Compound  Symmetry  Case  Theory  Remark  Result
Fe7Co2  P-3m1  +0.5% (0001) biaxial strain  r²SCAN  -  theoretical electronic band gap 0.0 eV
MgIr2N6  Cmmm  -  r²SCAN  -  formation enthalpy 1.0 eV/atom
Co4PtNi4  I4/mmm  uniaxial [100] strain of +1.2%  r²SCAN  -  magnetic moment per atom 1.2 μB per atom
ordered Mg0.5Zn0.375Cd0.125Se  C2  uniaxial [001] strain of +4.5%  r2SCAN-L  -  theoretical min. direct gap 2.023 eV
C34H22S4  C2/m  -  DD-PBE0  doubtful: the k-mesh, or the interpolation on it, may be too coarse  theoretical electronic band gap 1.7 eV
Ti5NbAl2C4  P3m1  -  PET-OMAD-S (machine-learned potential)  -  formation enthalpy -0.8 eV/atom
VW3Se7Te  P3m1  -  HSE06+D3(BJ)  doubtful: it includes the strain energy of another functional's geometry  formation enthalpy -0.6 eV/atom
Sr2GeO2Te2  C2/m  at 3 GPa  B3PW91  -  theoretical electronic band gap 1.8 eV
Co2NiGe3  P4/mmm  -  PBEsol  -  DOS near EF (about ±0.2 eV) 0.713 states/eV per atom; spin polarization near the Fermi level -40.11 %; maximum local spin moment 0.623 μB
Ru6BSi2  P-62m  -  AM05  doubtful: it includes the strain energy of another functional's geometry  formation enthalpy -0.3 eV/atom
Y3Au2Al7  R-3m  -  r²SCAN  -  atomic volume 19 Å3/atom
Rn  Im-3m  -  LDA+SOC  -  atomic volume 56 Å3/atom